* Sr3GaAl3 (space group C2/m): r²SCAN average interband contribution to Im(ε) in the 800–2500 nm range 24
* Ti6Fe5Ir (space group Cmmm): r²SCAN Ir magnetic moment 0.11 μ_B
* CsSnSbI6 (space group P312): r²SCAN+rVV10 ΔH_f -0.70 eV atom⁻¹
* Au2GaTa2Se4 (space group P3m1): r²SCAN+rVV10 ΔH_f -0.57 eV atom⁻¹